PBEsol + transition-state theory with r²SCAN vibrations predicts that MoSi2 [I4/mmm] (stoichiometric crystal) (remark: the same calculation in r2SCAN missed its lab check on diffusion in compounds; may not be converged with the cell's size; a lower path may exist) has an in-plane (basal) diffusion activation energy Q at 300 °C for net transport of entire formula units (not tracer diffusion) of 6.73 eV, a common logarithm of the basal-plane net-transport diffusivity (not the tracer value) of whole formula units in cm²/s at 100 °C of -89.3, a common logarithm of the basal-plane net-transport diffusivity (not the tracer value) of whole formula units in cm²/s at 300 °C of -57.6 and a common logarithm of the basal-plane net-transport diffusivity (not the tracer value) of whole formula units in cm²/s at 400 °C of -48.8.